DD-PBE0 on r²SCAN+rVV10 geometries predicts that Ge-alloyed SrTiO₃ perovskite with 1 Ge on the Ti sublattice per 8 formula units (R3̄ phase, no external stress) (remark: not checked against measurements; its symmetry isn't settled) has a theoretical energy band gap of 3.46 eV.

rev-vdW-DF2 predicts that O3-nickel dioxide (remark: on a k-mesh that can miss the band edges) has a theoretical energy band gap of 0.95 eV.

PBEsol on HSE06 geometries predicts that the Ge–C complex (Ge(Si)–Cᵢ) in silicon (Si) (charge +1, spin 1/2, about Cs symmetry, nucleus: Si with 4 Si at 2.29 to 2.36 Å, 3.39 Å from the atom with the most spin, mean of 2 alike) (remark: sensitive to the k-mesh) has a N↑ − N↓ in the atom's Voronoi cell of 0.016 electrons.

DFT (r2SCAN) gives an interstitial N2 molecule in amorphous InGaZnO4 (charge 0, as an N2 molecule, with N bonded to no metal, and N bonded to no metal) (remark: a learned potential made the glass) a distance between the two bonded nitrogen atoms of 1.094 Å, a highest local vibrational mode frequency of the defect (harmonic, frozen host) of 2393 cm^-1 and a mean q_Bader of that N of -0.04 e.